First-principles data

formula  space group  method  result  lab value
Ca2InIrO6  P21/c  DFT (r2SCAN)  largest spin moment within a sphere 0.82 μB; best other order less best altermagnet -3.0 meV per magnetic atom  -
monoclinic Y₈NiCu₂  C2/m, #12  DFT (r2SCAN)  largest spin moment within a sphere 0.54 μB  -
orthorhombic VRuSi  Ima2, #46  DFT (r2SCAN)  largest spin moment within a sphere 1.59 μB; best other order less best altermagnet -60 meV per magnetic atom  -
orthorhombic Na₂NiAlF₇  Imma, #74  r2SCAN+U  largest spin moment within a sphere 1.75 μB; mean spin splitting in the top 1 eV of filled states 0.008 eV; mean spin splitting in the bottom 1 eV of empty states 0.010 eV; best other order less best altermagnet 0.4 meV per magnetic atom  Na2NiAlF7 (phase not stated): ordered moment = 1.1 μB (for Ni, 4.2 K, neutron diffraction)